Computed values

With transition-state theory on optB88-vdW//r²SCAN+rVV10, we obtain for tetrakis(ethylmethylamido)hafnium adsorbed on a full inhibitor layer of butanal (bound by butanal → C4H7O* + ½ H2; 3.8 per nm²), less one molecule per cell, on clean Ru(0001) (A = 1.57 nm², P = 10 Pa) (remark: not checked against measurements; with estimated vibrations) a log10 θeq of the intact molecule at 250 °C, neglecting reactions of -4.4. Calculations on RuO4 adsorbed on amorphous Al2O3 with 7.2 OH per nm² (1.11 nm² cell, gas at 10 Pa) with transition-state theory on ωB97M-V//r²SCAN+rVV10 (remark: not checked against measurements; includes a surface proton's move; one patch of a glass that a learned potential made; the slab has a lower form) yield a log10 θeq of the intact molecule at 250 °C, neglecting reactions of -4.8. Calculations on aniline adsorbed on clean Cu(110) (A = 1.08 nm², P = 10 Pa) with transition-state theory on optB88-vdW//r²SCAN+rVV10 (remark: not checked against measurements) yield a log10 θeq of the intact molecule at 250 °C, neglecting reactions of -2.5. Calculations on MoO2Cl2 adsorbed on a full inhibitor layer of bis(dimethylamino)dimethylsilane (bound by SiMe2(NMe2)2 + H* → SiC4H12N* + C2H7N; 2.1 per nm²) on amorphous SiO2 with 4.1 OH per nm² (1.45 nm² cell, gas at 10 Pa) with transition-state theory on r²SCAN+rVV10 (remark: not checked against measurements; one patch of a glass that a learned potential made; the slab has a lower form; with estimated vibrations) yield a log10 θeq of the intact molecule at 400 °C, neglecting reactions of -7.0. With transition-state theory on optB88-vdW//r²SCAN+rVV10, we obtain for tricarbonyl(cycloheptatriene)molybdenum adsorbed on a full inhibitor layer of aniline (bound by aniline → C6H6N* + ½ H2; 2.6 per nm²), less one molecule per cell, on clean Mo(110) (A = 1.54 nm², P = 10 Pa) (remark: not checked against measurements; the adsorbed molecule has taken so much charge that it has all but reacted; with estimated vibrations) a log10 θeq of the intact molecule at 250 °C, neglecting reactions of 0.0. With transition-state theory on optB88-vdW//r²SCAN+rVV10, we obtain for bis(ethylcyclopentadienyl)ruthenium adsorbed on a full inhibitor layer of butanethiol (bound by BuSH + OH* → C4H9S* + H2O; 5.6 per nm²), less one molecule per cell, on Cu₂O(100) with a bridging OH density of 5.6 nm⁻², as a model of the native oxide on Cu (A = 1.43 nm², P = 10 Pa) (remark: not checked against measurements; with estimated vibrations) a log10 θeq of the intact molecule at 250 °C, neglecting reactions of -6.1. Calculations on tricarbonyl(trimethylenemethane)ruthenium adsorbed on a full inhibitor layer of butanethiol (bound by BuSH + OH* → C4H9S* + H2O; 5.2 per nm²), less one molecule per cell, on amorphous InGaZnO₄ with 6.9×10¹⁴ OH/cm² (A = 1.16 nm², P = 10 Pa) with transition-state theory on rev-vdW-DF2//r²SCAN+rVV10 (remark: not checked against measurements; one patch of a glass that a learned potential made; the slab has a lower form; with estimated vibrations) yield a log10 θeq of the intact molecule at 250 °C, neglecting reactions of -10.5. With transition-state theory on rev-vdW-DF2//r²SCAN+rVV10, we obtain for tetrakis(dimethylamido)zirconium adsorbed on hydroxylated m-ZrO₂(1̄11), bridging OH coverage 4.5 nm⁻² (A = 1.33 nm², P = 10 Pa) (remark: not checked against measurements; includes a rearrangement of the surface) a log10 θeq of the intact molecule at 250 °C, neglecting reactions of -0.1. Calculations on (1-ethyl-1,4-cyclohexadiene)(ethylbenzene)ruthenium adsorbed on β-Si₃N₄(0001) with 6.0 OH/nm² and 6.0 NH/nm² (A = 1.50 nm², P = 10 Pa) with transition-state theory on optB88-vdW//r²SCAN+rVV10 (remark: not checked against measurements; the slab has a lower form) yield a log10 θeq of the intact molecule at 250 °C, neglecting reactions of -5.3. Calculations on methoxo(methyl)bis(methylcyclopentadienyl)hafnium adsorbed on a full inhibitor layer of butylphosphonic acid (bound by BuPO3H2 + OH* → PC4H10O3* + H2O; 3.3 per nm²) on amorphous HfO₂ with 6.7×10¹⁴ OH/cm² (A = 1.19 nm², P = 10 Pa) with transition-state theory on rev-vdW-DF2//r²SCAN+rVV10 (remark: not checked against measurements; one patch of a glass that a learned potential made; with estimated vibrations) yield a log10 θeq of the intact molecule at 250 °C, neglecting reactions of -8.0. Calculations on MoCl5 adsorbed on a full inhibitor layer of trimethoxy(phenyl)silane (bound by SiPh(OMe)3 → SiC9H13O3* + ½ H2; 1.3 per nm²) on bare W(110) (1.48 nm² cell, gas at 10 Pa) with transition-state theory on r²SCAN+rVV10 (remark: not checked against measurements; with estimated vibrations) yield a log10 θeq of the intact molecule at 400 °C, neglecting reactions of 0.0. Calculations on MoCl5 adsorbed on clean Ir(111) (A = 1.02 nm², P = 10 Pa) with transition-state theory on rev-vdW-DF2//r²SCAN+rVV10 (remark: this method missed its lab check on desorption) yield a log10 θeq of the intact molecule at 250 °C, neglecting reactions of 0.0.